DFT results

HSE06 ΔSCF on r2SCAN geometries gives a random atom in reduced-density amorphous InGaZnO$_4$ (ρ = 5.24 g cm⁻³) (defects: none) (remark: not checked against measurements; a learned potential made the glass) a mean Ga 2p core-level binding-energy shift over 16 sites (relative to the Ga mean in the defect-free film) of -0.04 eV, a minimum ΔE$_B$(Ga 2p) over 16 sites, referenced to the mean for Ga in the defect-free film of -0.52 eV, a maximum ΔE$_B$(Ga 2p) over 16 sites, referenced to the mean for Ga in the defect-free film of 0.45 eV, a Ga 2p binding energy shift scatter (1σ, 16 sites) of 0.25 eV, an average Ga 2p binding energy shift of the 13 Ga atoms coordinated by 4 O, with respect to the Ga average in the defect-free film of -0.01 eV and an average Ga 2p binding energy shift of the 3 Ga atoms coordinated by 5 O, with respect to the Ga average in the defect-free film of -0.15 eV.